Simulation summary

Q: What does DFT (PBEsol) give for WTi3C4 in Amm2?
A: The density of states N(E) averaged over approximately EF ± 0.2 eV is 0.429 states/eV per atom, the GH is 63.62 GPa, the modulus of elasticity (Hill average) is 172.0 GPa, the Poisson's ratio from the Hill-averaged bulk and shear moduli is 0.352, the polycrystalline longitudinal elastic wave velocity vl is 6.753 km s⁻¹ and the polycrystalline shear wave velocity is 3.231 km s⁻¹.

Task: estimate the DFT (PBEsol) result for Au2ScInSi2 in P-6m2, hexagonal.
Answer: lowest optical-branch frequency at the BZ center (negative for an imaginary mode) 74.95 cm-1

Task: estimate the PET-MAD-S 1.6 (machine-learned potential) result for Al4NAs2Sb in I-4, tetragonal.
Answer: lowest optical-branch frequency at the BZ center (negative for an imaginary mode) 103.6 cm-1

Q: What does DFT-LDA give for In3Ga2P2Sb3 in C2 (-1.6% biaxial strain in the (010) plane)?
A: The calculated Eg is 0.00 eV.

Q: What does DFT (PBEsol) give for Ga4PNSb2 in Amm2, orthorhombic?
A: The lowest optical-branch frequency at the BZ center (negative for an imaginary mode) is 40.67 cm-1.

Q: What does DFT (PBEsol) give for SrSeO4 in I4_1/a, tetragonal (-0.75% biaxial strain in the (001) plane) (remark: without LO-TO splitting)?
A: The highest phonon wavenumber at q = 0 (without LO–TO splitting) is 850 cm-1.

Task: estimate the r2SCAN meta-GGA result for NaH2N in Pmmn, orthorhombic.
Answer: density 1.719 g/cm^3, mean nearest-neighbor separation 1.367 angstrom, cell parameter a 3.339 angstrom, lattice constant b 3.929 angstrom, c 5.745 angstrom and Na-site bond length averaged over the 9 nearest neighbours 2.519 angstrom
In experiments on NaH2N (Fddd), the density is 1.39 g/cm³ (298 K).

Task: estimate the DFT (PBEsol) result for BaMgAg2Al2 in P-3m1.
Answer: lowest optical-branch frequency at the BZ center (negative for an imaginary mode) 66.47 cm-1

Q: What does WC give for Ba2Cu3S5 in Cmmm (+1% biaxial strain in the (001) plane)?
A: The calculated Eg is 0.00 eV.

Q: What does DFT (PBEsol) give for Ac2O3 in P-3m1, trigonal (at 8 GPa)?
A: The calculated Eg is 3.75 eV.

Q: What does PBEsol+SOC give for CdUNAs in R-3m, rhombohedral (remark: doubtful)?
A: The net magnetization is 0.16 Bohr magnetons per atom.

Q: What does DFT (PBEsol) give for In2CuSn in Pm (remark: without LO-TO splitting)?
A: The highest phonon wavenumber at q = 0 (without LO–TO splitting) is 131 cm-1.